First-principles data

[ωB97X-D3(BJ)] gaseous ZrCl2(NEt2)⁺, singlet, rearranged, cation of: dichloro(diethylamido)zirconium: Zr-Cl distance (min.) = 2.297 Å, distance between Zr and N = 1.924 Å
[PBE0-D3(BJ)] gaseous ZrCl4(NH3): shortest Zr-Cl bond length (center to ligand) = 2.344 Å, maximum centre–ligand Zr–Cl bond distance = 2.354 Å, Zr-N internuclear separation (center-ligand) = 2.417 Å, IAO net atomic charge on the central zirconium atom = 1.28 e, Bader charge of the central Zr atom = 2.42 e